Simulation summary

At the r2SCAN level, Ru5Ta2B2P (P4/mbm) shows a nearest neighbours (Ru–B) of 2.19 Å, a nearest neighbours (Ru–P) of 2.49 Å and a nearest neighbours (Ta–B) of 2.59 Å. At the r²SCAN + spin-orbit coupling level, Cu2Rb2GeCl6 (C2/m) shows a r2SCAN gap with the coupling of 1.78 eV. According to r2SCAN, W2Ca2N5 (C2/m) has a unscreened plasma energy of free electrons of 1.62 eV, a least unscreened plasma energy over polarisations of 0.40 eV, a lowest plasmon of 0.92 eV, an interband onset of 1.19 eV, a width of clear window above plasmon of 0.27 eV and a sunlight absorbed by an opaque piece of 73 %. According to r2SCAN, cubic MgPb2TeO6 has an electron effective mass of 0.50 electron masses. At the r2SCAN level, ScNiSr2PO3 (P4/nmm) shows a magnetic moment of 0.0 μB per atom. At the r2SCAN level, Co3InSn2 (P6/mmm) shows a mean Bader charge (Co) of -0.26 e, a mean Bader charge (In) of 0.34 e and a mean Bader charge (Sn) of 0.21 e. At the r²SCAN+U level, WLiKF6 (C2/c) shows a mean Bader charge (K) of 0.92 e, a mean Bader charge (Li) of 0.92 e, a mean Bader charge (W) of 2.73 e and a mean Bader charge (F) of -0.76 e. According to r2SCAN, BiGaPt2Ti2 (I-42d) has an electron effective mass of 0.99 electron masses. At the r2SCAN level, YB (Pnma) shows a resistivity times mean free path along worst axis of 152 ×10⁻¹⁶ Ω m². At the r2SCAN level, PaCr3Li2N6 (C2/m) shows a volume of 10 Å³ per atom. At the r²SCAN + spin-orbit coupling level, AgBa2As (R-3m) shows a valence spin splitting of 0.00 meV, a valence spin splitting coefficient α of 0.00 eV Å, a conduction spin splitting of 0.00 meV and a conduction spin splitting coefficient α of 0.00 eV Å. According to r2SCAN, Au5CaBaSi2 (P4/mmm) has a calculated band gap of 0.0 eV.